DFT results

C5H3I2N (space group Fmm2), +1.5% uniaxial strain along [100] by r²SCAN+D3(BJ) => mean electron mass 0.88 electron masses